Calculated properties

formula; case; theory; remark; mean ICOHP in the starting surface of the oxygen–magnesium back bonds that remain intact, surface O subsequently bonded to 1 added H [eV]; final-state average ICOHP of the unbroken back bonds to Mg of surface O atoms having 1 added H neighbors [eV]
initially bare MgO(100), after adsorbing 8.5 HCl per nm²; 1.41 nm² cell; r2SCAN+rVV10; "a rebuilt layer, which a real surface needn't reach; from a provisional projection"; -1.46; -1.20